DFT results

formula & symmetry & system & theory & atomic volume [Å^3/atom] \\
\hline
AuF6Rb & #148 & (0001)-plane biaxial strain: +1% & hybrid DFT (HSE06) & 17.3 \\